DFT results

Compound, Case, Method, Remark, Pt 4f7/2 core-level binding energy relative to E_F (calibrated against one experimental peak) [eV], XPS chemical shift of Pt 4f7/2 from the substrate component [eV]
clean Pt(111) surface, "surface Pt atom (bonded to 9 Pt, and to C of the adsorbate; 0.2 Å above the adsorbate-free surface's top heavy atom) beside reacted SiMe3(NHSiMe3) (split into C5H16NSi2 (on Pt) and CH3 (on Pt)), coverage 0.94 per nm²", PBEsol ΔSCF on r2SCAN+rVV10 geometries, "its lab check passed, but had no case like this; other products may be lower", 71.39, 0.32